Calculated properties

gaseous TiF(NH2) (name: amidofluorotitanium) was studied in binary-encounter-Bethe (BEB) theory on G0W0 levels//ωB97X-D3(BJ) (remark: not checked against measurements), where its peak electron-impact total ionization cross section (TICS) equals 8.38 Å² and its incident electron energy at maximum ionization cross section equals 84 eV.

the reaction Si3H8* → SiH3SiH2* + SiH3* on Ru/Si-terminated CsCl-type RuSi(110) precovered with 2.1 tmm per nm² (0.97 nm² cell, tmm: trimethylenemethane) was studied in harmonic transition-state theory on r2SCAN+rVV10//rev-vdW-DF2 (remark: the same calculation in rev-vdW-DF2 missed its lab check on clean surfaces' barriers; the barrier may be far too high, as the path may not begin at the reactant's lowest pose; the layer rearranges into a higher form than its reference, and a lower one may exist), where its log10 of the reactive sticking coefficient at 300 °C, neglecting site blocking by the layer equals 0.0.